Computed values

Compound, Symmetry, Theory, Remark, Magnetization M [μB per atom]
hexagonal VWS2Se2, No. 187, HSE06+D3(BJ), -, 0.17
triclinic RuLaCa2O6, No. 2, HSE06, not the ground state, 0.30
rhombohedral InRu2Fe, No. 166, LDA, -, 0.00
Nb2CoIr3, R-3m, MS-PBEl, -, 0.22